ScRhFeCd [F-43m] / DFT-HSE06 (remark: doubtful: the run may have ended in a false, metastable or unconverged electronic or spin state; without LO-TO splitting) / highest optical phonon frequency at Γ: 272 cm⁻¹
FeSi2 [Fm-3m], +1% biaxial strain in the (111) plane / DFT-PBEsol (remark: without LO-TO splitting) / highest optical phonon frequency at Γ: 322 cm⁻¹
GaIr₂Y₂ [Immm, No. 71] / DFT-PBEsol / near-Fermi-level density of states (DOS, window half-width ≈ 0.2 eV): 0.569 states/eV per atom / G_VRH: 43.78 GPa / E_Hill: 118.6 GPa / ν_H: 0.355 / polycrystalline longitudinal elastic wave velocity v_l: 4.266 km s⁻¹ / transverse sound velocity v_t of the polycrystalline aggregate: 2.024 km s⁻¹
GaY [Cmcm, No. 63], keeping the YSi lattice / DFT (LDA) / near-Fermi-level density of states (DOS, window half-width ≈ 0.2 eV): 0.828 states/eV per atom / ⟨v_F⟩: 3.028 10⁵ m/s
Pd2P4SO11 [P2] / DFT-HSE06 / V/N: 15.1 Å3/atom
LaS₆SbSn [P312, No. 149] / DFT-r2SCAN / volumetric mass density: 4.135 g/cc / avg. NN distance r_NN: 2.559 Å / a-axis lattice constant: 6.462 Å / c lattice constant: 6.349 Å / ⟨d⟩ from the S site to its 2 NNs: 2.526 Å
ordered Hg₀.₂₅Mg₀.₇₅O [P4̄m2, No. 115] / MACE-MPA-0 (machine-learned potential) / bulk modulus K: 100 GPa
CuCdInS3 [Cm] / DFT-r2SCAN / ΔH_f: -0.68 eV per atom